Calculated properties

BaIrO2 (#63) by DFT (r2SCAN) => NN Ir–O separation 2.03 Å, NN Ba–O separation 2.73 Å
K2HgNpCl6 (#146) by r2SCAN+rVV10 => E_form -1.99 eV atom⁻¹
Ba3YMnS6 (R-3c) by r2SCAN+rVV10 => magnetic moment 0.36 μB/atom
NH4Zn(NH3)PO4 (#14) by r2SCAN+rVV10 => energy offset between the first and second valence bands 0.00 eV